DFT results

We ran PBEsol on Sn on Al's site at the 1/2⟨110⟩ 60° dislocation in Al in Fm-3m (Burgers vector 1/2⟨110⟩, line along ⟨110⟩, glide plane (111), one defect per 8.5 Å of line) and found that its d_NN(Sn) in the bulk is 2.9 Å and its Löwdin charge of Sn in the bulk is 0.14 e.
We ran r2SCAN on substitutional Sn on the Ge site at a perfect screw dislocation in Ge in Fd3̄m (Burgers vector 1/2⟨110⟩, line along ⟨110⟩, core structure: glide set, reconstructed with a double period, one defect per 16.1 Å of line) and found that its Sn nearest-neighbour distance at the dislocation core (q = 0) is 2.6 Å, its Löwdin atomic charge of Sn at the dislocation core (defect charge state 0) is 0.24 e, its distance of the lowest-energy site from the dislocation core centre, charge state 0 is 2.9 Å and its excess Voronoi volume, in the undecorated dislocation core, of the lowest-energy site for defect charge 0 is 5.4 %.
We ran r2SCAN on Sn dopant on the Si sublattice at the C core of the 90° Shockley partial on the basal plane in CSi in P6₃mc (4H polytype, Burgers vector 1/3⟨1-100⟩, line along ⟨11-20⟩, glide plane (0001), core structure: glide set, with the double-period reconstruction, one defect per 12.3 Å of line) and found that its nearest-neighbour distance of Sn in the bulk, charge state 0 is 2.09 Å, its Löwdin charge of Sn in the bulk, charge state 0 is 1.09 e and its bulk defect relaxation volume (q = 0) is 9.6 Å^3.
When Sn on W's site at the 1/2⟨111⟩ screw dislocation in W in Im-3m (Burgers vector 1/2⟨111⟩, line along ⟨111⟩, one defect per 8.2 Å of line) is calculated with PBEsol, the d_NN(Sn) in the bulk is 2.79 Å and the Löwdin charge of Sn in the bulk is -0.28 e.
When Sn on Ga's site at the threading mixed (a+c) dislocation in GaN in P63mc (Burgers vector 1/3⟨11-23⟩, line along [0001], glide plane (1-100), lowest core structure found, one defect per 10.4 Å of line) is calculated with r2SCAN, the Sn nearest-neighbour distance at the dislocation core (q = +1) is 2.06 Å, the Löwdin atomic charge of Sn at the dislocation core (defect charge state +1) is 1.48 e, the distance of the lowest-energy site from the dislocation core centre, charge state +1 is 2.2 Å and the excess Voronoi volume, in the undecorated dislocation core, of the lowest-energy site for defect charge +1 is -5.2 %.
We ran PBEsol on substitutional Sn on the Ir site at the 1/2⟨110⟩ edge dislocation in Ir in Fm3̄m (dislocation with b = 1/2⟨110⟩ lying along ⟨112⟩ in the (111) slip plane, defect–image distance 9.4 Å along the line) and found that its d_NN(Sn) at the dislocation core is 2.61 Å, its Löwdin charge on Sn at the dislocation core is -0.27 e, its distance from the dislocation core center to the most stable site is 2.2 Å and its percentage excess in Voronoi volume at its preferred site in the pristine core is 6.9 %.
We ran r2SCAN on an extra Sn atom in amorphous SiO2 (charge 0, mean over cells' lowest sites) (remark: this method missed its lab check; a learned potential made the glass) and found that its distance between Sn and the closest atom is 2.03 Å.